Computed values

crystal & symmetry & case & theory & remark & result \\
\hline
tetragonal LiTiZr$_{2}$O$_{6}$ & No. 87 & - & SevenNet-0 (machine-learned potential) & - & volume 10 Å³ per atom \\
trigonal ordered GaTe$_{0.5}$S$_{0.5}$ & No. 156 & P3m1-ordered, unlike-pair fraction 17% & HSE06+D3 & - & density 4.702 g/cm³; mean distance to the nearest neighbour 2.465 Å; lattice constant a 3.840 Å; lattice constant c 33.09 Å \\
orthorhombic Al$_{2}$TiN$_{3}$ & No. 65 & - & r²SCAN & - & elastic Debye temperature 1091 K \\
tetragonal MgFeSn & No. 129 & moments aligned ↑↑↓↓ & r²SCAN & - & net magnetic moment 0.0 μB per atom \\
delafossite CuAlO$_{2}$ & No. 166 & +2% strain applied along the [0001] axis & mTASK & - & mean electron effective mass 0.70 electron masses \\
monoclinic NiFe$_{2}$Se$_{4}$ & No. 12 & - & r2SCAN-L & doubtful & net magnetic moment 0.6 μB per atom \\
orthorhombic NbSi & No. 65 & - & LAK & - & density of states within about 0.2 eV of the Fermi level 0.473 states/eV per atom; mean Fermi velocity 8.046 10⁵ m/s \\
orthorhombic LaPdPb$_{2}$ & No. 63 & - & r2SCAN+SOC & - & formation energy -0.6 eV per atom \\
tetragonal PbGe$_{2}$SeTe$_{2}$ & No. 139 & - & r²SCAN & - & mean electron effective mass 0.07 electron masses \\
cubic K$_{2}$ZrTaS$_{6}$ & No. 225 & - & HSE06 & without LO-TO splitting & highest zone-center phonon frequency 474 cm⁻¹ \\
rhombohedral Mg$_{2}$YWO$_{6}$ & No. 146 & - & GGA-PBEsol & - & density of states within about 0.2 eV of the Fermi level 0.729 states/eV per atom \\
TiTaMo2O6 & R3 & - & GGA-PBEsol & - & formation energy -2.2 eV per atom \\
orthorhombic Mn$_{13}$Fe$_{3}$ & No. 38 & biaxial ε$_{∥}$ = -1.2%, (100) plane & MEAM (force field) & - & energy relative to the unstrained cell 1.389 meV/atom; mean in-plane stress, positive in tension -1.539 GPa \\
monoclinic Ca$_{2}$BiNbO$_{6}$ & No. 12 & - & WC & - & formation energy -2.6 eV per atom \\
wolframite-type ScTaO$_{4}$ & No. 13 & -1.2% strain applied along the [010] axis & r²SCAN & - & energy relative to the unstrained cell 1.058 meV/atom; uniaxial stress, positive in tension -2.142 GPa \\
MgSc2Fe & P4/mmm & +2% biaxial strain in the (001) plane, other dimensions held & TM & doubtful & mean Fermi velocity 3.161 10⁵ m/s \\